Computed values

GaCuZr (space group P6_3/mmc), r2SCAN structure
functional: LAK
remark: the lattice has imaginary phonons at 295 K in one or more functionals
mean Fermi velocity v_F: 4.58 ×10⁵ m/s

CF2O(a) → CFO(a) + F(a) on the Rh(211) facet
functional: r2SCAN+rVV10//rev-vdW-DF2
remark: not checked against measurements; the slab's lower magnetic state isn't used
ΔE_rxn (species adsorbed separately): -1.05 eV

4H-SiC (space group P6_3mc), silicon–vacancy complex (Si_{C}–Va_{C}), 4H polytype, charge +1, spin 1/2, on the quasi-cubic site of C and the quasi-cubic site of C, about C1 symmetry, nucleus: Si with 3 C at 1.84 to 1.88 Å, with the most spin
functional: HSE06 hybrid DFT
remark: the isotropic part lacks core polarization
isotropic hyperfine constant a(²⁹Si): -122 MHz
²⁹Si anisotropic HFCC A_aniso (A∥ = A_iso + 2A_aniso): -24.3 MHz

bimolecular gas-phase exchange Ti(CH3)Cl3 + AlH3 → TiHCl3 + AlH2(CH3)
functional: ωB97X-D3(BJ)
ΔS_TS (298 K, 1 bar, singlet, step 1 of 2, vs. separated reactants): -149.5 J/(mol K)
ZPE correction to the TS enthalpy relative to the isolated reactants (singlet surface, step 1 of 2): 11.9 kJ mol⁻¹

reaction MoO(OH)I2* + H* → MoOI2* + H2O* on the Mo(110) surface
functional: r2SCAN+rVV10//rev-vdW-DF2
remark: the same calculation in rev-vdW-DF2 missed its lab check; only an estimate, as no saddle converged; further bonds break past the saddle
ΔE‡ from the separately adsorbed reactants: 1.49 eV

amorphous Ga-Zn oxide (Ga:Zn = 1:1), Ga atom (bonded to 4 O; 3.30 Å from the defect) (the higher in coupling of 2 such) at an O vacancy (charge 0; the missing O was bonded to 1 Ga and 3 Zn; nearest metals Zn at 1.5 Å, Ga at 1.7 Å, Zn at 1.8 Å, Zn at 2.5 Å and Ga at 3.3 Å)
functional: r2SCAN meta-GGA
remark: such values missed their lab check; a learned potential made the glass; the sign means little, as η is near 1
⁷¹Ga NMR quadrupolar coupling parameter C_Q: -20.0 MHz
EFG asymmetry parameter η: 0.97

freestanding (001)-oriented HfO2 thin film 6 cation layers thick, cut from the ferroelectric orthorhombic Pca2_1 phase, polar axis c, with 4 H2O taken up on each face per 26 Å² cell, faces named by its polarization as cut
functional: one-shot HSE06 on r2SCAN+rVV10 orbitals and geometries
remark: not checked against measurements; the film left that phase as it relaxed, and what it became depends on the search
slab energy in excess of the bulk crystal and free H2O at 0 K, divided by the total area of both surfaces: -0.791 J m⁻²
relative energy ΔE taking the bulk m-phase (P21/c) and isolated H2O at 0 K as zero: -143.8 meV per cation

low-density a-InGaZnO4 model with ρ = 4.75 g·cm⁻³, interstitial H (charge 0; as H on metal; nearest metals Zn at 1.6 Å, Ga at 3.5 Å, Ga at 4.1 Å, Ga at 4.2 Å and In at 4.4 Å)
functional: LAK on r2SCAN geometries
remark: not checked against measurements; a learned potential made the glass; this form is never the stable one in HSE06
rms EPR linewidth ΔB_rms (whole pattern, In, Ga and H hyperfine structure): 14.3 mT
rms EPR linewidth ΔB_rms (whole pattern, In, Ga and H hyperfine structure, top-contributing nucleus left out): 8.3 mT
spin PR (fraction of the ~170-atom supercell): 0.036

zinc-blende GaAs (space group F-43m), interstitial N, charge 0, spin 1/2, about C2v symmetry, nucleus: Ga with 4 As at 2.43 to 2.45 Å, 5.8 Å from the atom with the most spin, mean of 4 alike
functional: HSE06 hybrid DFT
remark: the isotropic part lacks core polarization
smallest-magnitude principal value of the ⁶⁹Ga hyperfine tensor: 18.8 MHz
⁶⁹Ga principal hyperfine coupling constant (second largest in magnitude): 19.0 MHz
⁶⁹Ga principal hyperfine coupling constant (largest in magnitude): 26.5 MHz

one CO2 molecule on free-standing monolayer h-BN with a triangular nine-atom hole (six B and three N) whose 9 rim atoms each carry one H
functional: HSE06-D3(BJ) on r2SCAN+rVV10 geometries
remark: r2SCAN+rVV10 missed its lab check on the few such cases measured; partly strain, at r2SCAN+rVV10's lattice constant
ΔE‡ for passage through the sheet from the physisorption well: 0.261 eV

the gas-phase dissociation Hf(OMe)4(NCMe) → Hf(OMe)3(NCMe) + OCH3, NCMe: acetonitrile
functional: r2SCAN-D4//ωB97X-D3(BJ)
remark: not checked against measurements
bond dissociation energy at 0 K: 3.92 eV

bare W(100), one impact of a neutral 15 eV He atom, incident along the normal, on a line that passes 0.90 Å from W at the top and 1.31 Å from W 1.5 Å below the top, slab at 0 K, depths below the host's highest atom, negative above it
functional: r2SCAN molecular dynamics
remark: one trajectory, not a mean
lattice kinetic energy of the slab at time 13.7 fs: 0.40 eV
lattice kinetic energy of the slab at time 16.7 fs: 0.51 eV
lattice kinetic energy of the slab at time 22.5 fs: 0.63 eV
lattice kinetic energy of the slab at time 28.3 fs: 0.79 eV
lattice kinetic energy of the slab at time 36 fs: 0.74 eV
lattice kinetic energy of the slab at time 41 fs: 0.68 eV